Q: What does DFT (PBEsol) give for KInH$_2$O$_2$ [Pm]?
A: The density is 4.153 g/cm³, the mean distance to the nearest neighbour is 1.467 Å, the lattice constant a is 2.904 Å, the lattice constant b is 4.997 Å, the lattice constant c is 5.180 Å and the β of the conventional cell is 91.70 °.

Task: estimate the DFT (PBEsol) result for NaMg$_4$LaSb$_4$ [P2/m].
Answer: density 4.343 g/cm³, mean distance to the nearest neighbour 2.922 Å, lattice constant a 7.535 Å, lattice constant b 4.678 Å, lattice constant c 8.095 Å and β of the conventional cell 90.32 °

Q: What does DFT (PBEsol) give for InBNSb [Pmm2]?
A: The density is 6.108 g/cm³, the mean distance to the nearest neighbour is 1.973 Å, the lattice constant a is 2.714 Å, the lattice constant b is 3.241 Å, the lattice constant c is 8.078 Å and the mean distance from the In site to its 2 nearest neighbours is 2.378 Å.

Q: What does DFT (r2SCAN) give for ordered Sr$_{0.5}$Ca$_{0.5}$Ti$_{0.5}$Zr$_{0.5}$O$_3$ [F$\bar{4}$3m]?
A: The density is 4.681 g/cm³, the mean distance to the nearest neighbour is 2.135 Å, the lattice constant a is 8.015 Å and the mean distance from the Ti site to its 6 nearest neighbours is 1.945 Å.